DFT results

1. CaZn₂SO₆ in R3̄, rhombohedral: r²SCAN+D3(BJ) atomic volume 10.9 A^3/atom
2. Hf₅Pt₃ in P4̄m2, tetragonal, +2% uniaxial strain parallel to [001]: PBEsol lowest Γ-point phonon frequency excluding acoustic modes (imaginary reported as negative) 64.19 cm^-1
3. HfTiTaSn in P4mm: SOGGA formation energy per atom -0.30 eV per atom
4. TaV₃Rh₄ in I4/mmm, tetragonal: PET-OMat-S (machine-learned potential) formation energy per atom -0.38 eV per atom